According to HSE06, a threefold-coordinated Si atom bonded to two Ge and one Si close to the interface between a HfO2/SiO2 bilayer and Si0.75Ge0.25(001) epitaxially strained to Si (0.6 Å into the Si0.75Ge0.25 from interface 4, the lower (001) face of Si0.75Ge0.25 against SiO2, total charge +1, reaction: Si-H → bare Si + H in a nearby bond) (remark: one path at one site in one model; this method missed its lab check) has an energy of the transition state relative to the neutral passivated site alone and a hole at the valence edge of Si0.75Ge0.25 of 2.58 eV and an energy of the final state relative to the neutral passivated site alone and a hole at the valence edge of Si0.75Ge0.25 of 1.85 eV.